Simulation summary

rock-salt ZnTe in Fm-3m was studied in DFT-PBEsol, where its mass per unit volume equals 7.065 g/cc, its average distance from each atom to its closest neighbor equals 2.831 Å, its cell parameter a equals 5.661 Å and its average distance from the Zn site to its 6 nearest neighbors equals 2.831 Å. Experimentally, ZnTe (cubic, F-43m) has a density of 5.67 g/cm³ (single crystal).

corundum-type V2O3 in R-3c (spins alternating (10-10) planes) was studied in DFT-PBE, where its mass per unit volume equals 5.018 g/cc and its average distance from each atom to its closest neighbor equals 1.965 Å. Measurements on V2O3 (R-3c) find a density of 4.87 g/cm³ (293 K).

Mg2CdCuO4 in P4mm was studied in rev-vdW-DF2, where its mass per unit volume equals 5.363 g/cc, its average distance from each atom to its closest neighbor equals 2.051 Å, its cell parameter a equals 3.855 Å, its unit-cell edge length c equals 6.014 Å and its average distance from the Cu site to its 4 nearest neighbors equals 1.929 Å.

Within DFT-PBEsol, trigonal ordered K0.5Li0.5S in P3m1 is found to have a mass per unit volume of 1.943 g/cc, an average distance from each atom to its closest neighbor of 2.550 Å, a cell parameter a of 4.578 Å, a unit-cell edge length c of 10.37 Å and an average distance from the K site to its 6 nearest neighbors of 3.026 Å.

Within r2SCAN+D3(BJ), rhombohedral AgGaSeTe in R3m is found to have a mass per unit volume of 6.296 g/cc, an average distance from each atom to its closest neighbor of 2.554 Å, a cell parameter a of 3.719 Å, a unit-cell edge length c of 25.38 Å and an average distance from the Ag site to its 4 nearest neighbors of 2.712 Å.

tetragonal SrPbHf2O6 in P4/mmm was studied in DFT (LDA), where its mass per unit volume equals 9.312 g/cc, its average distance from each atom to its closest neighbor equals 2.190 Å, its cell parameter a equals 4.054 Å, its unit-cell edge length c equals 8.113 Å and its average distance from the Pb site to its 12 nearest neighbors equals 2.892 Å.

Within DFT-PBEsol, trigonal ordered YGa0.75Al0.25N2 in P3m1 is found to have a mass per unit volume of 5.080 g/cc, an average distance from each atom to its closest neighbor of 2.042 Å, a cell parameter a of 3.447 Å, a unit-cell edge length c of 22.36 Å and an average distance from the Y site to its 4 nearest neighbors of 2.196 Å.

Within DFT-PBEsol, chalcopyrite silver gallium diselenide is found to have a mass per unit volume of 5.735 g/cc, an average distance from each atom to its closest neighbor of 2.469 Å, a cell parameter a of 5.916 Å, a unit-cell edge length c of 11.10 Å and an average distance from the Se site to its 4 nearest neighbors of 2.513 Å. As measured, it has a density of 5.84 g/cm³ (chalcopyrite, X-ray) and a = 5.985, c = 10.9 Å (chalcopyrite, 298 K).

Within DFT-PBE, tetragonal KLaInTaO6 in P4mm is found to have a mass per unit volume of 6.699 g/cc, an average distance from each atom to its closest neighbor of 2.165 Å, a cell parameter a of 4.064 Å, a unit-cell edge length c of 8.550 Å and an average distance from the In site to its 6 nearest neighbors of 2.182 Å.

CaHfPd7Hg3 in Pm was studied in DFT-PBEsol, where its mass per unit volume equals 11.79 g/cc, its average distance from each atom to its closest neighbor equals 2.673 Å, its cell parameter a equals 5.290 Å, its b equals 4.403 Å, its unit-cell edge length c equals 9.520 Å and its lattice parameter β (conventional cell) equals 96.06 degrees.

V2CO in P-6m2 was studied in DFT-PBE, where its mass per unit volume equals 5.989 g/cc, its average distance from each atom to its closest neighbor equals 2.083 Å, its cell parameter a equals 2.764 Å, its unit-cell edge length c equals 5.442 Å and its average distance from the V site to its 6 nearest neighbors equals 2.098 Å.

SrV2O6 in Fm-3m was studied in DFT-r2SCAN, where its mass per unit volume equals 4.532 g/cc, its average distance from each atom to its closest neighbor equals 1.956 Å, its cell parameter a equals 7.479 Å and its average distance from the Sr site to its 12 nearest neighbors equals 2.644 Å.

CrFe3Tl2Se4 in P-4m2 was studied in rev-vdW-DF2, where its mass per unit volume equals 7.942 g/cc, its average distance from each atom to its closest neighbor equals 2.551 Å, its cell parameter a equals 3.759 Å, its unit-cell edge length c equals 13.97 Å and its average distance from the Fe site to its 4 nearest neighbors equals 2.335 Å.

cubic Be5Pd in F-43m ((110) in-plane biaxial strain of -0.5%) was studied in DFT-PBE, where its mass per unit volume equals 4.721 g/cc, its average distance from each atom to its closest neighbor equals 2.227 Å, its shortest Be–neighbor distance in the first coordination shell equals 2.105 Å, its distance from Be to its farthest first-shell neighbor equals 2.592 Å and its ε_zz (z normal to the (110) plane) equals 0.182 %. In the lab, unstrained Be5Pd (phase not stated) shows a density of 4.67 g/cm³ (X-ray density).

Within DFT-PBE, monoclinic TaVS5 in C2/m is found to have a mass per unit volume of 3.301 g/cc, an average distance from each atom to its closest neighbor of 2.241 Å, a cell parameter a of 9.495 Å, a b of 8.006 Å, a unit-cell edge length c of 10.44 Å and a lattice parameter β (conventional cell) of 96.01 degrees.

orthorhombic Mg2HfPbO6 in Amm2 was studied in DFT (LDA), where its mass per unit volume equals 6.216 g/cc, its average distance from each atom to its closest neighbor equals 1.962 Å, its cell parameter a equals 7.696 Å, its b equals 5.754 Å, its unit-cell edge length c equals 6.397 Å and its average distance from the Mg site to its 5 nearest neighbors equals 2.215 Å.

Cu3Si4O12 in Im-3 was studied in DFT-r2SCAN, where its mass per unit volume equals 5.149 g/cc, its average distance from each atom to its closest neighbor equals 1.805 Å, its cell parameter a equals 6.835 Å and its average distance from the Si site to its 6 nearest neighbors equals 1.792 Å.

Within DFT-r2SCAN, tetragonal Cd4CI4 in I4/mmm is found to have a mass per unit volume of 6.783 g/cc, an average distance from each atom to its closest neighbor of 2.803 Å, a cell parameter a of 5.271 Å, a unit-cell edge length c of 17.08 Å and an average distance from the I site to its 4 nearest neighbors of 3.223 Å.

Within DFT-PBEsol, tetragonal Pb3In2O5F2 in I4/mmm is found to have a mass per unit volume of 8.603 g/cc, an average distance from each atom to its closest neighbor of 2.265 Å, a cell parameter a of 4.160 Å, a unit-cell edge length c of 21.62 Å and a Pb-site bond distance averaged over the first neighbor shell of 2.835 Å.

CaIrO3-type magnesium metagermanate was studied in DFT-PBEsol, where its mass per unit volume equals 5.236 g/cc, its average distance from each atom to its closest neighbor equals 1.937 Å, its cell parameter a equals 2.822 Å, its b equals 9.375 Å, its unit-cell edge length c equals 6.950 Å and its shortest Mg–X distance (X any atom) equals 2.034 Å. Experiment gives MgGeO3 (ilmenite, R-3) a density of 4.97 g/cm³.

orthorhombic aluminium oxyiodide in Pmmn was studied in PBE+D3(BJ), where its mass per unit volume equals 4.937 g/cc, its average distance from each atom to its closest neighbor equals 2.156 Å, its cell parameter a equals 3.503 Å, its b equals 3.648 Å, its unit-cell edge length c equals 8.943 Å and its average distance from the I site to its 2 nearest neighbors equals 2.689 Å.

tetragonal Sr2BiNbS6 in P4/mmm was studied in DFT-PBE, where its mass per unit volume equals 4.269 g/cc, its average distance from each atom to its closest neighbor equals 2.694 Å, its cell parameter a equals 5.082 Å, its unit-cell edge length c equals 10.09 Å and its S-site bond distance averaged over the first neighbor shell equals 2.505 Å.

β-quartz germanium oxide in P6222 was studied in DFT-PBEsol, where its mass per unit volume equals 3.522 g/cc, its average distance from each atom to its closest neighbor equals 1.738 Å, its cell parameter a equals 5.382 Å, its unit-cell edge length c equals 5.899 Å and its average distance from the Ge site to its 4 nearest neighbors equals 1.738 Å. As measured, GeO2 (amorphous, glass) has a density of 3.65 g/cm³.

tetragonal Ag2PdSn in P4/nmm was studied in DFT-PBEsol, where its mass per unit volume equals 10.57 g/cc, its average distance from each atom to its closest neighbor equals 2.790 Å, its cell parameter a equals 4.334 Å, its unit-cell edge length c equals 7.372 Å and its average distance from the Pd site to its 12 nearest neighbors equals 2.878 Å.

Within DFT-PBE, rhombohedral Al4NP2As in R3m is found to have a mass per unit volume of 2.866 g/cc, an average distance from each atom to its closest neighbor of 2.221 Å, a cell parameter a of 3.747 Å, a unit-cell edge length c of 36.98 Å and an Al-site bond distance averaged over the first neighbor shell of 2.298 Å.

Within DFT-PBEsol, Ag5CuBi2 in Pm is found to have a mass per unit volume of 11.08 g/cc, an average distance from each atom to its closest neighbor of 2.823 Å, a cell parameter a of 5.468 Å, a b of 4.671 Å, a unit-cell edge length c of 6.008 Å and a lattice parameter β (conventional cell) of 94.78 degrees.

trigonal PdAu2In3 in P3m1 was studied in DFT-PBEsol, where its mass per unit volume equals 11.16 g/cc, its average distance from each atom to its closest neighbor equals 2.741 Å, its cell parameter a equals 3.523 Å, its unit-cell edge length c equals 11.69 Å and its average distance from the Pd site to its 6 nearest neighbors equals 2.692 Å.

Ta2WPtSe8 in P3m1 was studied in PBE+D3(BJ), where its mass per unit volume equals 9.191 g/cc, its average distance from each atom to its closest neighbor equals 2.566 Å, its cell parameter a equals 3.397 Å, its unit-cell edge length c equals 24.81 Å and its average distance from the Pt site to its 6 nearest neighbors equals 2.542 Å.

Within DFT-PBEsol, monoclinic HfSi3C2Ge2 in Cm is found to have a mass per unit volume of 6.184 g/cc, an average distance from each atom to its closest neighbor of 2.067 Å, a cell parameter a of 10.05 Å, a b of 3.044 Å, a unit-cell edge length c of 7.686 Å and a lattice parameter β (conventional cell) of 99.53 degrees.

tetragonal ordered Rb0.5Na0.5PbI3 in P4/mmm was studied in DFT (LDA), where its mass per unit volume equals 4.594 g/cc, its average distance from each atom to its closest neighbor equals 3.322 Å, its cell parameter a equals 6.145 Å, its unit-cell edge length c equals 12.29 Å and its average distance from the I site to its 2 nearest neighbors equals 3.073 Å.

rhombohedral K2Ni3SbO8 in R-3m was studied in DFT-PBEsol, where its mass per unit volume equals 4.760 g/cc, its average distance from each atom to its closest neighbor equals 2.054 Å, its cell parameter a equals 6.306 Å, its unit-cell edge length c equals 15.31 Å and its average distance from the K site to its 4 nearest neighbors equals 2.329 Å.

InGaAs2 in P3m1 was studied in DFT-PBEsol, where its mass per unit volume equals 5.456 g/cc, its average distance from each atom to its closest neighbor equals 2.503 Å, its cell parameter a equals 4.142 Å, its unit-cell edge length c equals 6.848 Å and its average distance from the As site to its 4 nearest neighbors equals 2.549 Å.